Calculated properties

8H-ZnS (P63mc), neutral S vacancy (site 3 of 4), 48-atom cell, S-rich
functional: PET-OMat-S+D3(BJ) (machine-learned potential)
E_form: 3.82 eV

3R-AgNiO2 (R-3m), neutral Ag vacancy, 28-atom cell, from the pure elements
functional: PBE
E_form: 0.27 eV

RuIn2 (Fddd, No. 70), neutral In-site vacancy, supercell of 24 atoms, under indium-rich conditions
functional: r2SCAN
remark: doubtful: it includes the strain energy of another functional's geometry
E_form: 1.45 eV

KFeF3 (I4/mcm), neutral O interstitial, 30-atom cell, from the pure elements
functional: LDA
remark: doubtful: it includes the strain energy of another functional's geometry
E_form: -2.20 eV